Within DFT (r2SCAN), Ru3Pt intermetallic (R-3m) is found to have a bulk modulus of 315 GPa.

KSc2AsS2 (P-3m1) was studied in r2SCAN+rVV10, where its bulk modulus equals 65 GPa.

YNi4Ru (Cmmm) was studied in DFT (r2SCAN), where its bulk modulus equals 158 GPa.

Within DFT (r2SCAN), CsHf10CoZn3Bi4 (P4mm) is found to have a bulk modulus of 58 GPa.

Within DFT (r2SCAN), LiSr2Mg2ScN4 (P2_1/c) is found to have a bulk modulus of 88 GPa.

Within DFT (r2SCAN), HfTa2Co2CuInSn2 (P3m1) is found to have a bulk modulus of 154 GPa.

La3Bi5O12 (I-43m) was studied in DFT (r2SCAN), where its bulk modulus equals 55 GPa.

Within DFT (r2SCAN), YInS2 (yttrium indium sulfide) (R-3m) is found to have a bulk modulus of 47 GPa.

Within DFT (r2SCAN), Ga2Hf5N3 (gallium hafnium nitride) (R-3m) is found to have a bulk modulus of 186 GPa.

MgAl2O4 (magnesium aluminum oxide) (P2_1/m) was studied in DFT (r2SCAN), where its bulk modulus equals 173 GPa. Experimentally, MgAl2O4 (spinel, Fd-3m) has a bulk modulus of 196.9 GPa.

Sn2(OH)Cl2F3 (P1) was studied in r2SCAN+rVV10, where its bulk modulus equals 26 GPa.

Within DFT (r2SCAN), NiCu2AgAuAl2 (P4/nmm) is found to have a bulk modulus of 145 GPa.